Computed values

With RPBE, we obtain for NaVWO₆ (No. 143) (compare: mixture) a RPBE equilibrium volume of 13.97 A^3/atom and a RPBE formation energy of -2.089 eV per atom.